Formula  System  Method  Principal ¹³C hyperfine coupling constant of smallest magnitude [MHz]  ¹³C hyperfine tensor eigenvalue with the second-largest absolute value [MHz]  Principal ¹³C hyperfine coupling constant of largest magnitude [MHz]  Core-polarization contribution to the ¹³C isotropic hyperfine coupling constant [MHz]
4H-SiC  point defect Cu_Si, 4H polytype, charge 0, spin 3/2, on the hexagonal site of Si, about C3v symmetry, nucleus: C with 4 Si at 1.88 to 1.89 Å, 4.76 Å from the atom with the most spin, mean of 6 alike  HSE06  1.85  1.98  6.55  -1.62